At the PBEsol level, Lu$_{2}$S$_{3}$ (lutetium sulfide) in Pnma, no. 62 (under uniaxial strain of -1% in the [001] direction) shows a conduction-band effective mass of 0.38 m₀.